First-principles data

formula	functional	remark	calculated energy gap of the second layer [eV]
GaN/In0.3125Al0.6875N on GaN(10−10)	HSE06 + spin-orbit coupling	the electron barrier from the first layer into the second missed its lab check	3.229